Simulation summary

Calculations on Pu₂PCl₂ [No. 166] with HSE06 yield a computed energy band gap of 0.0 eV.